We ran WC on In4Sb3P (#215) (remark: doubtful: it includes the strain energy of another functional's geometry) and found that its alloy formation enthalpy from the F-43m parent compounds InP and InSb is 32.44 meV/atom.